An atomically thin sheet of orthorhombic FeCoPI (Pmm2, #25) (1 monolayer) was studied in DFT-LDA (remark: doubtful), where its electron work function equals 3.26 eV.